Simulation summary

Within DFT (r2SCAN), an O atom (bonded to 4 In; 2.78 Å from the defect) at an O vacancy holding one H (charge +1; as H on metal; the missing O was bonded to 4 In; nearest metals In at 2.0 Å, In at 2.4 Å, In at 2.5 Å, In at 2.7 Å and Zn at 3.1 Å) in amorphous InZnO_x (In/Zn = 5/1) (remark: not checked against measurements; a learned potential made the glass; without the cell's charged background, about 0.2 eV higher per unit of positive charge; with the core hole its sign may differ) is found to have an initial-state contribution to the O 1s binding energy shift from the average over O atoms in the defect-free film of 0.30 eV and an O 1s binding energy shift without final-state effects, relative to the same atom in the absence of the defect of 0.02 eV. An O atom (bonded to 2 In and 1 Ga; 2.47 Å from the defect) at an O vacancy (charge +2; the missing O was bonded to 2 In and 1 Ga; nearest metals In at 2.2 Å, In at 2.3 Å, Ga at 2.8 Å, Ga at 3.3 Å and Ga at 3.5 Å) in amorphous InGaO_x (In/Ga = 1/2) was studied in DFT (r2SCAN) (remark: not checked against measurements; a learned potential made the glass; includes a lasting rearrangement of the glass; without the cell's charged background, about 0.2 eV higher per unit of positive charge; with the core hole its sign may differ), where its initial-state contribution to the O 1s binding energy shift from the average over O atoms in the defect-free film equals 0.41 eV and its O 1s binding energy shift without final-state effects, relative to the same atom in the absence of the defect equals 0.92 eV. An O atom (bonded to 2 In and 2 Ga; 3.20 Å from the defect) at an O vacancy holding two H (charge +2; as one H on metal and a hydroxyl; the missing O was bonded to 4 In; nearest metals In at 2.1 Å, In at 2.3 Å, In at 2.5 Å, In at 2.6 Å and Ga at 3.3 Å) in amorphous 4:1:1 indium-gallium-zinc oxide was studied in DFT (r2SCAN) (remark: not checked against measurements; a learned potential made the glass; without the cell's charged background, about 0.2 eV higher per unit of positive charge; with the core hole its sign may differ), where its initial-state contribution to the O 1s binding energy shift from the average over O atoms in the defect-free film equals 0.58 eV and its O 1s binding energy shift without final-state effects, relative to the same atom in the absence of the defect equals 0.01 eV. Within DFT (r2SCAN), an O atom (bonded to 3 Ga; 2.75 Å from the defect) at an O vacancy holding two H (charge +2; as one H on metal and a hydroxyl; the missing O was bonded to 3 Ga; nearest metals Ga at 1.6 Å, Ga at 2.6 Å, Ga at 3.0 Å, Ga at 3.3 Å and Ga at 3.3 Å) in amorphous GaZnO_x (Ga/Zn = 5/1) (remark: not checked against measurements; a learned potential made the glass; without the cell's charged background, about 0.2 eV higher per unit of positive charge; with the core hole its sign may differ) is found to have an initial-state contribution to the O 1s binding energy shift from the average over O atoms in the defect-free film of 0.58 eV and an O 1s binding energy shift without final-state effects, relative to the same atom in the absence of the defect of 0.25 eV. Within DFT (r2SCAN), an O atom (bonded to 1 In and 3 Zn; 3.31 Å from the defect) at an O vacancy with one H 2.9 Å away (charge -1; as H on metal; the missing O was bonded to 1 In and 3 Zn; the metals nearest to the vacant site are Zn at 1.5 Å, Zn at 1.6 Å, Zn at 1.9 Å, In at 2.7 Å and In at 2.9 Å) in amorphous InZnO_x (In/Zn = 1/2) (remark: not checked against measurements; a learned potential made the glass; metals trap two of the electrons, and in HSE06 such forms are almost never as stable as charge +1; without the cell's charged background, about 0.2 eV higher per unit of positive charge; with the core hole its sign may differ) is found to have an initial-state contribution to the O 1s binding energy shift from the average over O atoms in the defect-free film of 0.37 eV and an O 1s binding energy shift without final-state effects, relative to the same atom in the absence of the defect of 0.17 eV. Within DFT (r2SCAN), an O atom (bonded to 1 Ga and 3 Zn; 3.68 Å from the defect) at an O vacancy with one H 2.2 Å away (charge -1; as H on metal; the missing O was bonded to 1 Ga and 3 Zn; the metals nearest to the vacant site are Ga at 1.5 Å, Zn at 1.7 Å, Zn at 1.8 Å, Zn at 2.0 Å and Ga at 3.3 Å) in amorphous GaZnO_x (Ga/Zn = 1/1) (remark: not checked against measurements; a learned potential made the glass; metals trap two of the electrons; without the cell's charged background, about 0.2 eV higher per unit of positive charge; with the core hole its sign may differ) is found to have an initial-state contribution to the O 1s binding energy shift from the average over O atoms in the defect-free film of 0.30 eV and an O 1s binding energy shift without final-state effects, relative to the same atom in the absence of the defect of -0.01 eV. Within DFT (r2SCAN), an O atom (bonded to 1 In and 2 Ga; 3.66 Å from the defect) at an O vacancy holding one H (charge -1; as H on metal; the missing O was bonded to 1 In, 1 Ga and 1 Zn; nearest metals Zn at 1.7 Å, Ga at 1.9 Å, In at 2.6 Å, Ga at 3.0 Å and Ga at 3.4 Å) in amorphous 1:2:1 indium-gallium-zinc oxide (remark: not checked against measurements; a learned potential made the glass; it may ionize in a larger cell; metals trap two of the electrons, and in HSE06 such forms are almost never as stable as charge +1; without the cell's charged background, about 0.2 eV higher per unit of positive charge; with the core hole its sign may differ) is found to have an initial-state contribution to the O 1s binding energy shift from the average over O atoms in the defect-free film of 0.19 eV and an O 1s binding energy shift without final-state effects, relative to the same atom in the absence of the defect of -0.09 eV. Within DFT (r2SCAN), an O atom (bonded to 4 Zn; 3.87 Å from the defect) at interstitial H (charge +1; as a hydroxyl; nearest metals Zn at 2.3 Å, Zn at 2.3 Å, Zn at 2.4 Å, Zn at 2.6 Å and Zn at 2.9 Å) in amorphous GaZnO_x (Ga/Zn = 1/5) (remark: not checked against measurements; a learned potential made the glass; without the cell's charged background, about 0.2 eV higher per unit of positive charge; with the core hole its sign may differ) is found to have an initial-state contribution to the O 1s binding energy shift from the average over O atoms in the defect-free film of -0.02 eV and an O 1s binding energy shift without final-state effects, relative to the same atom in the absence of the defect of 0.08 eV. Within DFT (r2SCAN), an O atom (bonded to 4 In; 3.46 Å from the defect) at an O vacancy holding one H (charge +1; as H on metal; the missing O was bonded to 3 In and 1 Ga; nearest metals Ga at 2.0 Å, In at 2.1 Å, In at 2.2 Å, In at 2.4 Å and In at 3.6 Å) in amorphous InGaO_x (In/Ga = 3/1) (remark: not checked against measurements; a learned potential made the glass; without the cell's charged background, about 0.2 eV higher per unit of positive charge; with the core hole its sign may differ) is found to have an initial-state contribution to the O 1s binding energy shift from the average over O atoms in the defect-free film of -0.03 eV and an O 1s binding energy shift without final-state effects, relative to the same atom in the absence of the defect of 0.19 eV. An O atom (bonded to 1 In, 1 Ga and 1 Zn; 2.95 Å from the defect) at an O vacancy (charge 0; the missing O was bonded to 3 In and 1 Ga; nearest metals In at 1.5 Å, Ga at 1.8 Å, In at 2.3 Å, In at 2.4 Å and Zn at 3.0 Å) in amorphous 3:1:2 indium-gallium-zinc oxide was studied in DFT (r2SCAN) (remark: not checked against measurements; a learned potential made the glass; it may ionize in a larger cell; with the core hole its sign may differ), where its initial-state contribution to the O 1s binding energy shift from the average over O atoms in the defect-free film equals 0.02 eV and its O 1s binding energy shift without final-state effects, relative to the same atom in the absence of the defect equals 0.13 eV. Within DFT (r2SCAN), an O atom (bonded to 2 Ga and 2 Zn; 3.55 Å from the defect) at an O vacancy (charge 0; the missing O was bonded to 4 Zn; nearest metals Zn at 1.4 Å, Zn at 1.4 Å, Zn at 1.7 Å, Zn at 3.1 Å and Zn at 3.4 Å) in amorphous GaZnO_x (Ga/Zn = 1/2) (remark: not checked against measurements; a learned potential made the glass; with the core hole its sign may differ) is found to have an initial-state contribution to the O 1s binding energy shift from the average over O atoms in the defect-free film of 0.01 eV and an O 1s binding energy shift without final-state effects, relative to the same atom in the absence of the defect of -0.19 eV. Within DFT (r2SCAN), an O atom (bonded to 2 Ga and 1 Zn; 3.97 Å from the defect) at interstitial H (charge -1; as a hydroxyl; nearest metals Zn at 2.7 Å, Ga at 2.7 Å, Ga at 2.9 Å, In at 2.9 Å and Ga at 3.2 Å) in amorphous 1:3:2 indium-gallium-zinc oxide (remark: not checked against measurements; a learned potential made the glass; metals trap two of the electrons, and in HSE06 such forms are almost never as stable as charge +1; without the cell's charged background, about 0.2 eV higher per unit of positive charge; with the core hole its sign may differ) is found to have an initial-state contribution to the O 1s binding energy shift from the average over O atoms in the defect-free film of 0.24 eV and an O 1s binding energy shift without final-state effects, relative to the same atom in the absence of the defect of 0.01 eV.